First-principles data

gas-phase reaction [Li(OH)]2 → 2 Li(OH) by PBE0-D3(BJ) (remark: not checked against measurements) -> dissociation enthalpy ΔH at 298 K 257.4 kJ mol⁻¹, reaction entropy at 298 K and 1 bar 143 J/(mol K)
gas-phase reaction [Y(NH2)3]2 → 2 Y(NH2)3 by ωB97M-V//PBE0-D3(BJ) (remark: not checked against measurements) -> dissociation enthalpy ΔH at 298 K 273.2 kJ mol⁻¹, Gibbs free energy of reaction at 298 K and 1 bar 212 kJ mol⁻¹, Gibbs free energy of reaction at 500 K and 1 bar 169 kJ mol⁻¹, Gibbs free energy of reaction at 700 K and 1 bar 127 kJ mol⁻¹
gas-phase reaction [In(nPr)3]2 → 2 In(nPr)3 by ωB97M-V//PBE0-D3(BJ) (remark: the dimer is a loose pair) -> dissociation enthalpy ΔH at 298 K 33.8 kJ mol⁻¹, Gibbs free energy of reaction at 298 K and 1 bar -24 kJ mol⁻¹, Gibbs free energy of reaction at 500 K and 1 bar -65 kJ mol⁻¹, Gibbs free energy of reaction at 700 K and 1 bar -107 kJ mol⁻¹
gas-phase reaction [Al(OEt)3]2 → 2 Al(OEt)3 by PBE0-D3(BJ) (remark: not checked against measurements) -> dissociation enthalpy ΔH at 298 K 279.7 kJ mol⁻¹, reaction entropy at 298 K and 1 bar 221 J/(mol K)